| crystal | case | theory | remark | A_iso(²⁹Si) [MHz] | ²⁹Si dipolar hyperfine coupling T (A∥ = a_iso + 2T) [MHz] |
|---|---|---|---|---|---|
| Si | In_Si–v_Si center, charge 0, spin 1/2, about C2h symmetry, nucleus: Si with 3 Si at 2.35 to 2.38 Å and 1 In at 2.86 Å, with the most spin, mean of 2 alike | r²SCAN on HSE06 geometries | sensitive to the k-mesh; the isotropic part lacks core polarization | -186 | -21.3 |